amorphous InGaZnO4 quenched at 3 K/ps, O atom (neighbours Zn at 1.99 Å (which has 4 O), Zn at 2.04 Å (4 O), Zn at 2.08 Å (5 O), In at 2.20 Å (6 O); 2.51 Å from the defect) at interstitial H (charge -1; as H on metal; nearest metals Zn at 1.6 Å, Zn at 1.9 Å, In at 2.5 Å, Zn at 2.7 Å and In at 2.8 Å); r²SCAN ΔSCF (remark: not checked against measurements; a learned potential made the glass; usually not the lowest form at this charge; includes a lasting rearrangement of the glass; without the cell's charged background, about 0.2 eV higher per unit of positive charge); core-level O 1s binding-energy shift (relative to its element's mean in the defect-free film): -0.58 eV